| Formula | Space group | System | Functional | Radial distance R of the 4 nearest As atoms from Ta [Å] | Spring constant along the Ta–As axis for each of the 4 nearest As atoms [eV/Å²] |
|---|---|---|---|---|---|
| zincblende gallium monoarsenide | F$\bar{4}$3m | tantalum substitutional on gallium, charge-neutral, N↑ − N↓ = 2 | DFT-r2SCAN | 2.52 | 9.2 |